Computed values

With hybrid DFT (HSE06), we obtain for Mg2Sc2Ag3Zn (space group P-4m2) an elastic constant C33 of 96.79 GPa, an elastic constant C44 of 51.61 GPa and a Poisson's ratio (Hill average) of 0.307. Calculations on LaScNi2Sn2 (space group P-3m1) with DFT (PBEsol) yield an elastic constant C33 of 135.6 GPa, an elastic constant C44 of 49.50 GPa and a Poisson's ratio (Hill average) of 0.284. With DFT (PBEsol), we obtain for CaRuB (space group P4/nmm) an elastic constant C33 of 38.83 GPa, an elastic constant C44 of 10.35 GPa and a Poisson's ratio (Hill average) of 0.216. Calculations on VGeSb (space group P4/nmm) with DFT (PBEsol) yield an elastic constant C33 of 264.2 GPa, an elastic constant C44 of 99.47 GPa, a Poisson's ratio (Hill average) of 0.197, a longitudinal speed of sound in a polycrystal of 5.706 km/s, a transverse speed of sound in a polycrystal of 3.506 km/s and an elastic Debye temperature of 448.8 K. Calculations on MoRh2Cu (space group I4/mmm) with DFT (r2SCAN) yield an elastic constant C33 of 382.5 GPa, an elastic constant C44 of 131.0 GPa, a Poisson's ratio (Hill average) of 0.321, a longitudinal speed of sound in a polycrystal of 6.030 km/s, a transverse speed of sound in a polycrystal of 3.099 km/s and an elastic Debye temperature of 432.8 K. With DFT (PBEsol), we obtain for Y2Sc2CSb2 (space group I4/mmm) an elastic constant C33 of 176.6 GPa, an elastic constant C44 of 27.41 GPa, a Poisson's ratio (Hill average) of 0.265, a longitudinal speed of sound in a polycrystal of 5.154 km/s, a transverse speed of sound in a polycrystal of 2.915 km/s and an elastic Debye temperature of 345.3 K. Calculations on Hf3TiTe8 (space group R-3m) with rVV10 yield an elastic constant C33 of 37.83 GPa, an elastic constant C44 of 5.04 GPa and a Poisson's ratio (Hill average) of 0.304. Calculations on ScAuAg (space group P4/nmm) with DFT (PBEsol) yield an elastic constant C33 of 216.5 GPa, an elastic constant C44 of 55.19 GPa and a Poisson's ratio (Hill average) of 0.317. With SOGGA, we obtain for Zr2SiGeO8 (space group I-4m2) an elastic constant C33 of 450.4 GPa, an elastic constant C44 of 91.46 GPa, a Poisson's ratio (Hill average) of 0.312, a longitudinal speed of sound in a polycrystal of 8.178 km/s, a transverse speed of sound in a polycrystal of 4.276 km/s and an elastic Debye temperature of 634.9 K. Calculations on AgCuAl2Te4 (space group I-42m) with SOGGA yield an elastic constant C33 of 73.08 GPa, an elastic constant C44 of 26.84 GPa, a Poisson's ratio (Hill average) of 0.341, a longitudinal speed of sound in a polycrystal of 3.899 km/s, a transverse speed of sound in a polycrystal of 1.916 km/s and an elastic Debye temperature of 210.9 K. Calculations on YTi2Rh3 (space group P4/mmm) with DFT (PBEsol) yield an elastic constant C33 of 266.9 GPa, an elastic constant C44 of 46.10 GPa, a Poisson's ratio (Hill average) of 0.350, a longitudinal speed of sound in a polycrystal of 5.231 km/s, a transverse speed of sound in a polycrystal of 2.513 km/s and an elastic Debye temperature of 333.2 K. With DFT (PBEsol), we obtain for ZrNiCuSi2 (space group I-4m2) an elastic constant C33 of 291.0 GPa, an elastic constant C44 of 105.3 GPa, a Poisson's ratio (Hill average) of 0.276, a longitudinal speed of sound in a polycrystal of 6.737 km/s, a transverse speed of sound in a polycrystal of 3.750 km/s and an elastic Debye temperature of 519.8 K.